Simulation summary

- ordered Hg₀.₂₅Zn₀.₇₅Se₀.₇₅Te₀.₂₅ (P3m1, trigonal): PET-OMat-S (machine-learned potential) shear modulus (Hill average) 19.15 GPa, Young's modulus (Hill average) 50.54 GPa, elastic constant C11 67.95 GPa, elastic constant C12 33.71 GPa, elastic constant C13 31.11 GPa, elastic constant C33 95.54 GPa
- SrCO₃ (R3m, rhombohedral): DFT-LDA hole mass (harmonic mean over directions) 1.819 m_e
- AlGa3Se4 (C2): DFT (PBEsol) calculated smallest direct gap 0.987 eV
- Rh₉NbTa₂ (P3̄m1, trigonal): PET-OMat-S (machine-learned potential) shear modulus (Hill average) 144.9 GPa, Young's modulus (Hill average) 364.1 GPa, elastic constant C11 466.3 GPa, elastic constant C12 154.2 GPa, elastic constant C13 127.3 GPa, elastic constant C33 493.6 GPa
- double perovskite NbScBa₂O₆, at 16 GPa: r2SCAN meta-GGA (remark: doubtful: two programs disagree under PBEsol) mean lattice thermal conductivity at 300 K 10.60 W/(m K), mean lattice thermal conductivity at 300 K with a single isotope of each element 10.64 W/(m K)
- MgCa₂Sr₂Ba (I4̄m2, tetragonal): DFT (PBEsol) density of states within about 0.4 eV of the Fermi level 1.317 states/eV per atom, shear modulus (Hill average) 8.03 GPa, Young's modulus (Hill average) 20.42 GPa, highest zone-centre vibration of the computed cell 180.2 cm⁻¹, energy of mixing from BaCa4Mg and BaSr4Mg in the P4/mmm structure 7.636 meV/atom, Poisson's ratio (Hill average) 0.272
- Ca4Bi2O (I4/mmm): r2SCAN+D3(BJ)-ATM volume 26.0 Å³ per atom
- Mg₅CaP₄ (P3̄m1, trigonal): PET-MAD-S 1.6 (machine-learned potential) (remark: without LO-TO splitting) highest zone-center phonon 361 cm⁻¹
- CoMo₄P (I422, tetragonal), constrained to the Ta₄CoP lattice: TM density of states within about 0.2 eV of the Fermi level 1.121 states/eV per atom
- ScKS₂ (P3̄m1, trigonal): DFT (PBEsol) elastic Debye temperature 394.8 K
- Sn₂ZnLaSi (I4mm, tetragonal), constrained to the LaZnAl₂Si lattice: r2SCAN meta-GGA resistivity times mean free path, ρλ (along c) 18.75 10⁻¹⁶ Ω m²
- ordered Ga₀.₅Al₀.₅Te (P6̄m2, hexagonal): r2SCAN+D3(BJ) hole mass (harmonic mean over directions) 0.313 m_e